First-principles data

Q: What does PBE+U give for Cs4Rb2Mn2O7 (P2_1/c)?
A: The a-axis length is 7.204 angstrom, the unit cell dimension b is 9.852 angstrom, the lattice parameter c is 12.26 angstrom and the angle β between the conventional lattice vectors a and c is 125.0 deg.